First-principles data

formula	symmetry	case	theory	remark	result
Cu3Pd3In2SnSb	Pm	+1% biaxial strain in the (001) plane	r²SCAN	doubtful	strain energy per atom 1.764 meV atom⁻¹
Zn2SiTe4	I-42m	-	GGA-PBEsol	-	directionally averaged hole effective mass (harmonic mean) 0.260 m_e; modulus of rigidity (Hill average) 18.86 GPa; aggregate Young's modulus Y (VRH) 47.52 GPa; single-crystal elastic constant C11 52.06 GPa; single-crystal elastic constant C12 15.67 GPa